Calculated properties

According to rev-vdW-DF2 on r2SCAN+rVV10 geometries, one H2 molecule in GeSe with an amorphous structure (at one cell's bottleneck, in a ring of 9 Ge and 4 Se atoms, centred 1.89 Å from the nearest atom of the undisturbed glass, closest contact H to Ge 2.56 Å) (remark: not checked against measurements; a learned potential made the glass; a lower path may be missing) has a barrier to permeation (highest point of the easiest path through the glass, relative to the free gas) of 0.87 eV and a barrier to diffusion (highest point of the easiest path through the glass, relative to the lowest site) of 0.83 eV. At the rev-vdW-DF2 on r2SCAN+rVV10 geometries level, one triplet O2 molecule in Zr₂Al₂O₇ with an amorphous structure (at the migration bottleneck of one glass model, centred 1.18 Å from the nearest atom before gas insertion, tightest contact 1.89 Å from guest O to host Al) (remark: not checked against measurements; a learned potential made the glass; bonds of the glass change; the search can miss sites where the gas takes an electron or reacts; for the intact gas, which may also react with the glass; the gas is partly an ion, which semilocal DFT favours; some of the gas's spin passes to the glass; a lower path may be missing) shows a barrier to permeation (highest point of the easiest path through the glass, relative to the free gas) of 5.03 eV and a barrier to diffusion (highest point of the easiest path through the glass, relative to the lowest site) of 3.31 eV.